rhombohedral ZnCd3S2Te2 in R3m, no. 160
functional: MACE-MPA-0 (machine-learned potential)
lowest optical phonon at the zone centre (negative if imaginary): 26.68 cm⁻¹

tetragonal PdPtCo2 in P4/nmm, no. 129
functional: PET-OMat-S (machine-learned potential)
lowest optical phonon at the zone centre (negative if imaginary): 55.10 cm⁻¹

orthorhombic InAu4Sb3 in Cmmm, no. 65
functional: MACE-MPA-0 (machine-learned potential)
lowest optical phonon at the zone centre (negative if imaginary): 30.26 cm⁻¹

monoclinic GaInS2Se in Cm, no. 8
functional: PBEsol
lowest optical phonon at the zone centre (negative if imaginary): 28.13 cm⁻¹

tetragonal ZnNb5 in P4/mmm, no. 123
functional: PBEsol
lowest optical phonon at the zone centre (negative if imaginary): 51.83 cm⁻¹

Y3MnO in P4/mbm
functional: PET-OMat-S (machine-learned potential)
lowest optical phonon at the zone centre (negative if imaginary): 44.28 cm⁻¹

monoclinic SnZn2Au8 in C2/m, no. 12
functional: MACE-MPA-0 (machine-learned potential)
lowest optical phonon at the zone centre (negative if imaginary): 30.20 cm⁻¹

oxammite (C2H10N2O5), at 8 GPa
functional: HSE06+D3(BJ)
lowest optical phonon at the zone centre (negative if imaginary): 73.69 cm⁻¹

GaSb, -2.4% equibiaxial strain in (001)
functional: PBEsol
lowest optical phonon at the zone centre (negative if imaginary): 227.6 cm⁻¹

AgSbS16F6 in C2/c, at 1 GPa
functional: r2SCAN+D3(BJ)
lowest optical phonon at the zone centre (negative if imaginary): 26.08 cm⁻¹

monoclinic ScAl4LaO9 in Cm, no. 8
functional: MACE-MPA-0 (machine-learned potential)
lowest optical phonon at the zone centre (negative if imaginary): -50.37 cm⁻¹

MgZrSi2O7 in C2
functional: rigid-ion Morse (force field)
lowest optical phonon at the zone centre (negative if imaginary): 33.79 cm⁻¹

monoclinic ZnCd4STe4 in Cm, no. 8
functional: PET-OMAD-S (machine-learned potential)
lowest optical phonon at the zone centre (negative if imaginary): 31.37 cm⁻¹

alpha-KrF2
functional: r2SCAN+D3(BJ)
lowest optical phonon at the zone centre (negative if imaginary): 133.8 cm⁻¹

Y2Ag2Ga3 in C2/m
functional: PET-OMat-S (machine-learned potential)
lowest optical phonon at the zone centre (negative if imaginary): 49.04 cm⁻¹

monoclinic Nb3Sr2O8 in C2/m, no. 12
functional: MACE-MPA-0 (machine-learned potential)
lowest optical phonon at the zone centre (negative if imaginary): 61.72 cm⁻¹

tetragonal AlCu2BO4 in I-4, no. 82
functional: SevenNet-l3i5 (machine-learned potential)
lowest optical phonon at the zone centre (negative if imaginary): -45.84 cm⁻¹

NaCdPbSb in F-43m
functional: MACE-MPA-0 (machine-learned potential)
lowest optical phonon at the zone centre (negative if imaginary): 58.78 cm⁻¹

PbMgSeTe in Pmn21
functional: PBEsol
lowest optical phonon at the zone centre (negative if imaginary): 26.43 cm⁻¹

trigonal Nb2LiNaS4 in P-3m1, no. 164
functional: PET-OMat-S (machine-learned potential)
lowest optical phonon at the zone centre (negative if imaginary): 54.09 cm⁻¹

cubic MnCrVGe in F-43m, no. 216
functional: PBEsol
remark: doubtful
lowest optical phonon at the zone centre (negative if imaginary): 209.6 cm⁻¹

orthorhombic InScY2N4 in Cmmm, no. 65
functional: PBEsol
lowest optical phonon at the zone centre (negative if imaginary): 87.99 cm⁻¹

rhombohedral Sn6CuPd in R-3, no. 148
functional: MACE-MPA-0 (machine-learned potential)
lowest optical phonon at the zone centre (negative if imaginary): 35.29 cm⁻¹

hexagonal AlAgZr in P-62m, no. 189
functional: PBEsol
lowest optical phonon at the zone centre (negative if imaginary): 91.96 cm⁻¹

monoclinic GaNaP in C2/m, no. 12
functional: PET-OMat-S (machine-learned potential)
lowest optical phonon at the zone centre (negative if imaginary): 97.26 cm⁻¹

tetragonal ZnRu2CrN in P4/mmm, no. 123
functional: PBEsol
lowest optical phonon at the zone centre (negative if imaginary): -102.7 cm⁻¹

C4H12AuN2O6 in C2/c, on the lattice of C4H12CuN2O6
functional: rVV10
lowest optical phonon at the zone centre (negative if imaginary): 40.72 cm⁻¹

C6H4BClF3AsO2 in C2/c
functional: rVV10
lowest optical phonon at the zone centre (negative if imaginary): 15.98 cm⁻¹

NiAgGa4 in P4/mmm
functional: SevenNet-l3i5 (machine-learned potential)
remark: doubtful: it relaxed to a cell whose proportions differ from the given one's by over 8%
lowest optical phonon at the zone centre (negative if imaginary): 66.75 cm⁻¹

BaAuSn in P63/mmc
functional: PBEsol
lowest optical phonon at the zone centre (negative if imaginary): 38.32 cm⁻¹

La4AsSe2S in Fmmm
functional: SevenNet-l3i5 (machine-learned potential)
lowest optical phonon at the zone centre (negative if imaginary): 50.36 cm⁻¹

ReFeCoGe in F-43m
functional: MACE-MPA-0 (machine-learned potential)
lowest optical phonon at the zone centre (negative if imaginary): 81.16 cm⁻¹